Calculated properties

compound; symmetry; case; theory; remark; result; measured
BiCuVO₆; #1; -; r2SCAN+rVV10; -; "largest atomic moment 0.58 μB; magnetisation 0.02 T; size of the spin polarisation at Fermi level 39 %"; -
Ti₂SiO₆; #82; -; r²SCAN; -; magnetic moment 0.00 μB per atom; -
FeCrO₄; #109; -; r2SCAN+U; -; "spin polarisation of a current along its best direction 0.00 %; largest altermagnetic splitting 0.00 eV; mean altermagnetic splitting 0.000 eV; lead of the best altermagnetic order over the best other -128.6 meV per magnetic atom"; -
ZnMnCrTe₃; #156; -; r2SCAN+rVV10; the magnetic order is undecided; magnetic moment 0.64 μB per atom; -
Co₂NiB₂; #12; -; r²SCAN; -; "density 7.89 g/cm³; cohesive energy 5.53 eV/atom; states at Fermi level 0.274 per eV per atom"; -
MgMo₂O₄; #119; -; r²SCAN; -; "largest atomic moment 0.86 μB; magnetisation 0.00 T"; -
MgCrN₂; #166; double counting: following, bands: r2scan, kelvin: 600; r2SCAN+DMFT at 600 K, paramagnetic; -; paramagnet's gap by DMFT 0.0 eV; -
YMnB₂; #62; -; r²SCAN; -; bulk modulus 118 GPa; -
WMoO5; P-1; -; PET-OMat, harmonic, on a structure that the potential relaxed and DFT didn't; -; "lowest optical phonon at Γ (negative if imaginary) by a learned potential 27 cm⁻¹; highest phonon at Γ without the LO shift by a learned potential 994 cm⁻¹; lowest phonon among the waves that double the cell (negative if imaginary) by a learned potential 14 cm⁻¹; most imaginary phonon (negative, or 0 if there is none) by a learned potential 0 cm⁻¹; top of the phonon spectrum by a learned potential 1040 cm⁻¹; mean phonon frequency by a learned potential 373 cm⁻¹"; -
BaNi2Fe2N4; P4/nbm; -; r²SCAN; -; volume 14.5 Å³ per atom; -
SbO₂; #5; (101) face; r²SCAN; -; ionization energy 6.63 eV; -
SrCaRu₂Os₂As₄; #21; -; r²SCAN; -; magnetic moment 0.00 μB per atom; -
La₂FeTe₄; #119; -; r2SCAN+rVV10; -; "largest atomic moment 3.32 μB; magnetisation 0.00 T; size of the spin polarisation at Fermi level 0.00 %; lead of parallel spins over the best other order -43 meV per magnetic atom"; -
LaAl₂; #65; -; r²SCAN; -; "density 4.15 g/cm³; energy above competing phases 30 meV/atom; cohesive energy 4.22 eV/atom; states at Fermi level 0.57 per eV per atom"; LaAl2 (Fd-3m): density 4.74 g/cm³ (X-ray density)
Ag₂MgO₂; #166; -; r²SCAN; -; formation energy -1.09 eV per atom; -
Ga₃Bi₅; #12; -; r2SCAN+rVV10; -; volume 29.3 Å³ per atom; -
SrNi2Si; Pmmn; -; r²SCAN; -; calculated band gap 0.00 eV; -
Co₃Rh₅; #194; -; GGA-PBEsol; -; bulk modulus 260 GPa; -
Ni2GaAl3As2; P3m1; no spin; r²SCAN; -; formation energy -0.33 eV per atom; -
Zn₂MoSiN₄; #194; -; r²SCAN; -; "density 6.55 g/cm³; energy above competing phases 280 meV/atom; cohesive energy 4.47 eV/atom"; -
BaMgPb; #129; -; r²SCAN; -; "density 5.97 g/cm³; energy above competing phases -87 meV/atom; cohesive energy 2.83 eV/atom; states at Fermi level 0.08 per eV per atom"; -
Ti₃Ta₂Fe₁₀Sn₅; #139; -; r²SCAN; -; "largest atomic moment 2.15 μB; magnetisation 0.00 T; size of the spin polarisation at Fermi level 0.00 %"; -
Zn₂OS; #4; -; r2SCAN+rVV10; -; "density 4.74 g/cm³; energy above competing phases 45 meV/atom; cohesive energy 3.60 eV/atom"; -
Co₅Ni₃; #221; -; r²SCAN; -; formation energy 0.01 eV per atom; -
Mn₂SiO₅; #88; (001) face; r²SCAN; -; ionization energy 7.09 eV; -
MnN₂; #205; without spin polarization; r²SCAN; -; formation energy 0.51 eV per atom; -
Al₃CrO₆; #150; -; r2SCAN+U; -; magnetic moment 0.00 μB per atom; -
Bi₂SiS₅; #2; -; HSE06+D3; -; volume 22.7 Å³ per atom; -
Mn₃CoP₃; #36; -; r2SCAN+rVV10; -; volume 12.9 Å³ per atom; -
Ba₂MoS₄; #62; -; r²SCAN; -; "density 4.21 g/cm³; cohesive energy 4.72 eV/atom"; -
YW4B; I-4m2; -; r²SCAN; -; "density 14.14 g/cm³; energy above competing phases 105 meV/atom; cohesive energy 7.09 eV/atom; states at Fermi level 0.52 per eV per atom"; -
CoNi₃Ge₂; #11; -; r²SCAN; -; "shear modulus 69 GPa; Young's modulus 185 GPa"; -